DFT results

Cd1 In2 O6 Si1 (R3, no. 146), R3 order with 65% unlike pairs by DFT-HSE06 => energy relative to the R-3 order -17.26 meV/atom
Ba1 O6 Sb4 (P4/mmm, no. 123), on the lattice of BaV4O6 by MACE-MPA-0 (machine-learned potential) => elastic constant C44 27.94 GPa, Poisson's ratio (Hill average) 0.400, longitudinal speed of sound in a polycrystal 6.393 km/s, transverse speed of sound in a polycrystal 2.612 km/s, elastic Debye temperature 376.9 K
Mo1 N4 Ti1 V2 (P-6m2, no. 187) by PBEsol+DMFT => largest lasting moment of a d shell in the paramagnet 0.389 μB, largest instantaneous moment of a d shell 1.802 μB, mass enhancement of the quasiparticles 1.400
C10H10Cl4N2Pt (C2/m, no. 12) by rVV10 => computed smallest direct gap 0.753 eV
Ge1 Mn1 Sc1 (Pnma, no. 62) by DFT-HSE06 => density of states within about 0.4 eV of the Fermi level 0.515 states/eV per atom, largest spin moment on one atom 3.849 μB
C4H9NO2Se (P-1), -0.5% uniaxial strain along [010] by DFT (LDA) => computed smallest direct gap 3.868 eV
Ga2 In3 Sb5 (I-4m2, no. 119) by SevenNet-l3i5 (machine-learned potential) => shear modulus (Hill average) 14.27 GPa, Young's modulus (Hill average) 37.49 GPa, elastic constant C11 56.16 GPa, elastic constant C12 19.48 GPa, elastic constant C13 25.78 GPa, elastic constant C33 46.95 GPa
Ge1 Se1 U1 (I4/mmm, no. 139), +0.5% uniaxial strain along [001] by DFT-PBEsol => lattice constant a 3.903 Å, lattice constant c 16.13 Å, density 10.53 g/cm³, mean distance to the nearest neighbour 2.818 Å, shortest distance from Se to its first shell of neighbours 2.847 Å, longest distance from Se to its first shell of neighbours 2.920 Å [experiment: unstrained Ge1 Se1 U1 (UGeTe type, I4/mmm): a = 3.933, c = 16.966 Å (X-ray powder diffraction); unstrained Ge1 Se1 U1 (phase not stated): density 9.86 g/cm³ (tetragonal, calculated from lattice parameters)]